Computed values

- bond scission in RhH(PF₃)₄* to give RhH(PF₃)₃* and PF₃* on Rh(111) with a pre-existing CO adlayer of density 5.7 nm⁻², slab area 1.57 × 10⁻¹⁴ cm² per cell: optB88-vdW//rev-vdW-DF2 (remark: the same calculation in rev-vdW-DF2 missed its lab check on clean surfaces' barriers) forward barrier E_a,fwd, referenced to the adsorbed reactant 0.06 eV
- *CH₂CCHC → *CHCCHC + *H over Ir(100): optB88-vdW//rev-vdW-DF2 (remark: the same calculation in rev-vdW-DF2 missed its lab check) forward barrier E_a,fwd, referenced to the adsorbed reactant 0.17 eV